yttrium platinum silicide YPtSi3 in Cmmm, No. 65 by r2SCAN meta-GGA => ΔEf -0.80 eV atom⁻¹
Bi3O4F in P2/c, No. 13 by r2SCAN meta-GGA => ΔEf -1.52 eV atom⁻¹
cesium cobalt oxide CsCoO2 in Fmmm, No. 69 by r²SCAN+U => ΔEf -1.37 eV atom⁻¹
lanthanum zirconium antimonide LaZrSb in I4/mmm, No. 139 by r2SCAN meta-GGA => ΔEf -0.95 eV atom⁻¹
lanthanum palladium oxide LaPdO3 in R-3c, No. 167 by r2SCAN meta-GGA => ΔEf -2.13 eV atom⁻¹
lithium chromium arsenide LiCrAs in P4/nmm, No. 129 by DFT (PBE) => ΔEf -0.42 eV atom⁻¹
MnFe2TcO6 in Pc by r²SCAN+U => ΔEf -1.78 eV atom⁻¹
intermetallic Sc2FeGa8 in P4/mmm, No. 123 by r2SCAN meta-GGA => ΔEf -0.41 eV atom⁻¹
yttrium vanadium oxide YVO4 in I41/amd, No. 141 by r2SCAN meta-GGA => ΔEf -3.29 eV atom⁻¹
Mg2VO3 in Imm2 by r2SCAN meta-GGA => ΔEf -2.71 eV atom⁻¹
YOBr in I4/mmm, No. 139 by r²SCAN+D4 => ΔEf -3.25 eV atom⁻¹
NiCl2 in Pnnm by r²SCAN+U+rVV10 => ΔEf -0.98 eV atom⁻¹; vs lab value: NiCl2 (R-3m): formation enthalpy -1.09 eV/atom (298 K)
manganese cobalt antimonide MnCoSb2 in P-3m1, No. 164 by r²SCAN+rVV10 => ΔEf -0.19 eV atom⁻¹
niobium copper arsenide Nb3Cu2As4 in R3m, No. 160 by r2SCAN meta-GGA => ΔEf -0.47 eV atom⁻¹
Y4Cu7Be2Si7 in Pmm2 by DFT (PBE) => ΔEf -0.54 eV atom⁻¹
sodium chromium oxide Na2CrO4 in I-4, No. 82 by r2SCAN meta-GGA => ΔEf -1.98 eV atom⁻¹; vs lab value: Na2CrO4 (Cmcm): formation enthalpy -1.967 eV/atom (298 K)
lithium gold chloride Li3AuCl4 in P-1, No. 2 by r2SCAN meta-GGA => ΔEf -1.59 eV atom⁻¹
CrSi2O6 in C2 by r²SCAN+U => ΔEf -2.66 eV atom⁻¹
manganese chromium nitride MnCrN2 in I-42d, No. 122 by r²SCAN+rVV10 => ΔEf -0.65 eV atom⁻¹
Cr2Mn2Ge2N in I-4m2, No. 119 by r²SCAN+rVV10 => ΔEf -0.28 eV atom⁻¹
ordered Mg0.5Cd0.5Fe2O4 in F-43m, No. 216 by r²SCAN+U => ΔEf -1.81 eV atom⁻¹
rubidium magnesium hydride RbMgH3 in Pm-3m, No. 221 by r2SCAN meta-GGA => ΔEf -0.33 eV atom⁻¹
AlOF in R3m by r²SCAN+D4 => ΔEf -3.49 eV atom⁻¹
MnUO4 in Imma by r²SCAN+U => ΔEf -2.99 eV atom⁻¹